First-principles data

According to r2SCAN+rVV10, CePI in C2/m has a formation energy relative to the convex hull of 71 meV per atom, an atomisation energy per atom of 4.57 eV per atom, a ρ of 5.02 g/cc and a formation energy E_f calculated with spin–orbit coupling (SOC) of -1.445 eV per atom.